DFT results

[r2SCAN] cubic scandium oxide (space group Ia3̄, cubic), N_{O}–Zr_{Sc} pair, charge 0, on the Sc site with 6 O at 2.08 to 2.16 Å, atom: Zr with 1 N at 2.02 Å and 5 O at 2.09 to 2.19 Å, part of the defect: ground-state partial charge on zirconium from Bader analysis = 2.51 e
[LAK on r2SCAN geometries] In-Zn-O in the amorphous phase (In:Zn at. ratio 1:3), O atom (bonded to 3 Zn; to 4 Zn without the defect; 3.51 Å from the defect) at interstitial H (charge +1; as a hydroxyl; nearest metals Zn at 2.3 Å, Zn at 2.4 Å, In at 2.7 Å, Zn at 2.9 Å and Zn at 3.2 Å) (remark: such values missed their lab check; a learned potential made the glass; includes a lasting rearrangement of the glass): C_Q (e²qQ/h) of ¹⁷O = 3.75 MHz
[harmonic transition-state theory on r2SCAN+rVV10//rev-vdW-DF2] reaction Ru(C6H6)(chd)* + O* → Ru(cyclo[CH2CHCHCHCHCH])(C6H6)* + OH* on Ru(10-11), chd: 1,3-cyclohexadiene (remark: the same calculation in rev-vdW-DF2 missed its lab check on barriers; an adsorbate's ring lies on the surface, and has nearly left its metal): 300 °C reverse rate constant per site at unit coverages, log10(k/s⁻¹) = -34.7
[LAK on r2SCAN geometries] amorphous In-Zn oxide (In:Zn = 2:1), O atom (of a hydroxyl; neighbours Zn at 2.12 Å (which has 4 O), In at 2.13 Å (5 O), In at 2.25 Å (6 O); H at 1.023 Å; 1.02 Å from the defect) at interstitial H (charge +1; as a hydroxyl; nearest metals In at 2.6 Å, In at 2.7 Å, In at 2.7 Å, Zn at 2.8 Å and In at 2.9 Å) (remark: such values missed their lab check; a learned potential made the glass; includes a lasting rearrangement of the glass): C_Q (e²qQ/h) of ¹⁷O = -3.28 MHz, η_Q = 0.15
[r2SCAN] amorphous InGaZnO₄ quenched at 3 K/ps, O atom (bonded to 1 Ga and 3 Zn; 2.87 Å from the defect) at an O vacancy with one H 2.2 Å away (charge -1; as H on metal; the missing O was bonded to 1 In, 1 Ga and 2 Zn; the metals nearest to the vacant site are Ga at 1.7 Å, Zn at 1.8 Å, Zn at 2.3 Å, In at 2.4 Å and Zn at 2.9 Å) (remark: not checked against measurements; a learned potential made the glass; metals trap two of the electrons, and in HSE06 such forms are almost never as stable as charge +1; without the cell's charged background, about 0.2 eV higher per unit of positive charge; with the core hole its sign may differ): ΔE_B(O 1s, initial state) with respect to the pristine-film O average = 0.30 eV, initial-state ΔBE(O 1s) vs. the same atom without the defect = -0.12 eV
[r2SCAN+rVV10//rev-vdW-DF2] CH2CH2OH adsorbed on Mo(110) precovered with 1.7 PhEt per nm², 1.75 nm² cell, PhEt: ethylbenzene (remark: the same calculation in rev-vdW-DF2 missed its lab check on clean surfaces; the search may have missed a lower arrangement of the layer): energy of formation from CH₄(g), H₂O(g) and H₂(g) = 1.24 eV
[r2SCAN] In-Zn-O in the amorphous phase (In:Zn at. ratio 5:1), O atom (bonded to 4 In at 2.10 to 2.29 Å), defect-free, melt-quenched sample 6 (remark: such values missed their lab check; a learned potential made the glass): C_Q (e²qQ/h) of ¹⁷O = 1.92 MHz, η_Q = 0.79
[r2SCAN+rVV10] Si(110) covered with hydrogen except at the reacting site, band of the Ge-Cl stretch of Cl bonded to Ge (one mode per cell) at the reacting site after the step SiH2Cl2(g) → SiH2Cl* + Cl* (at two bonded surface atoms (bare Ge and bare Ge)), computational cell 1.3 nm² in area (remark: the product may have lower forms; less sure, as it couples to atoms that were held): harmonic wavenumber = 367 cm^-1, harmonic frequency with H replaced by D = 362 cm^-1
[HSE06] zinc-blende GaP (space group F-43m), Cd on Ga's site next to O on P's site, charge -1, spin 1/2, about C3v symmetry, nucleus: Ga with 4 P at 2.36 to 2.37 Å, 3.99 Å from the atom with the most spin, mean of 3 alike (remark: this charge is never the stable one; probably depends on the cell's size; rough, as it's sensitive to the k-mesh; the isotropic part lacks core polarization): ⁶⁹Ga A-tensor eigenvalue of least magnitude = 31.7 MHz, ⁶⁹Ga principal hyperfine coupling constant (second largest in magnitude) = 32.4 MHz, ⁶⁹Ga principal hyperfine coupling constant (largest in magnitude) = 36.5 MHz
[harmonic transition-state theory on r2SCAN+rVV10//rev-vdW-DF2] formation of SiHI₂* and H* from SiH₂I₂* on the Co/Si-terminated CoSi(100) slab with PF₃ preadsorbed at a surface density of 4.3 nm⁻², slab area 1.17 × 10⁻¹⁴ cm² per cell (remark: the same calculation in rev-vdW-DF2 missed its lab check on clean surfaces' barriers; the slab's lower magnetic state isn't used): log10 of the forward rate coefficient in s⁻¹ at 200 °C = 11.5, log10 of the forward rate coefficient in s⁻¹ at 300 °C = 11.7, log10 of the forward rate coefficient in s⁻¹ at 400 °C = 11.8, 300 °C reverse rate constant per site at unit coverages, log10(k/s⁻¹) = 9.8, log10 of the reactive uptake coefficient at 300 °C, excluding site blocking by the layer = 0.0
[HSE06] V_O defect in the interface region of a-La₂O₃ on a-HfO₂, a-La₂O₃, 4.9 Å from interface 1, 4-La-bonded site, E_F at a-La₂O₃ VBM, chemical potential from the O₂ molecule (remark: one site in one model; the defect moves or rebonds away from this site; not converged with the cell's size; a lower structure may be missing; not checked against measurements): E^f (q = +2) = -1.73 eV
[HISS] In on Hf's site near the interface of amorphous HfO2 on amorphous InGaZn4O7, 1.1 Å into the amorphous HfO2 from interface 2, at a site bonded to 6 O (remark: one site in one model; shallow levels aren't counted): equilibrium trap charge state with E_F at E_v of a-InGaZn₄O₇ = 1 e, q at E_F = E_CBM of amorphous InGaZn₄O₇ = -1 e